DFT results

At the DFT-r2SCAN level, Mg$_{4}$IrMn (I422) shows a net magnetic moment of 0.68 μB per atom.